Al1 Ga1 Mg1 O4 in R3m, -1.2% biaxial strain in the (11-20) plane by PET-MAD-S 1.6 (machine-learned potential) -> energy relative to the unstrained cell 2.322 meV/atom, mean in-plane stress, positive in tension -2.977 GPa
Ag1 Al6 Cu5 in Pmmm by r²SCAN -> formation energy -0.13 eV per atom
tiemannite (HgSe) by WC -> bulk modulus 51 GPa; vs expt.: bulk modulus 50 GPa (zincblende)
Bi2 Ga1 Tl1 in P4/mmm by SevenNet-0 (machine-learned potential) -> volume 29.9 Å³ per atom
TiSTe in P-3m1 by LAK -> density of states within about 0.2 eV of the Fermi level 0.289 states/eV per atom
Mo3 S3 Te5 W1 in Pm, -0.8% biaxial strain in the (001) plane by rev-vdW-DF2 -> volume 22.7 Å³ per atom
TiCuAl2 in Imm2 by GGA-PBE -> volume 15.1 Å³ per atom
Cu1 Ni2 O3 in C2/m, -0.8% uniaxial strain along [001] by GGA-PBEsol -> calculated band gap 0.00 eV
Hf1 O4 Zr1 in P2_1 by TPSS (remark: doubtful) -> hole mass (harmonic mean over directions) 2.642 m_e
Pd3 Ta1 in I4/mmm, on the lattice of Pd3Cu by GGA-PBEsol (remark: without LO-TO splitting) -> highest zone-center phonon 251 cm⁻¹
B2 HfRu, -2% biaxial strain in the (110) plane by revPBE -> density of states within about 0.2 eV of the Fermi level 0.221 states/eV per atom
MgBeZn2S4 in R3m, +1.2% uniaxial strain along [1-100] by GGA-PBEsol -> lattice constant a 3.774 Å, lattice constant c 36.96 Å, density 3.223 g/cm³, mean distance to the nearest neighbour 2.250 Å, shortest distance from Be to its first shell of neighbours 2.077 Å, longest distance from Be to its first shell of neighbours 2.273 Å